Computed values

| compound | symmetry | method | 4d orbital population per Y atom (occupied states) | occupied Y 4d band center relative to the Fermi level [eV] | 3d orbital population per Sc atom (occupied states) | occupied Sc 3d band center relative to the Fermi level [eV] | 3p orbital population per Al atom (occupied states) | occupied Al 3p band center relative to the Fermi level [eV] |
|---|---|---|---|---|---|---|---|---|
| Al2ScY | No. 123 | r2SCAN | 2.4 | -2.27 | 1.9 | -1.77 | 2.2 | -2.47 |